| Crystal | System | Functional | Remark | ⁷¹Ga quadrupole coupling C_Q (eQV_zz/h) [MHz] |
|---|---|---|---|---|
| amorphous InGaZnO4 | Ga atom (bonded to 4 O at 1.81 to 1.86 Å), defect-free, quenched sample 7 | r2SCAN with semicore states | such values missed their lab check; a learned potential made the glass | -13.4 |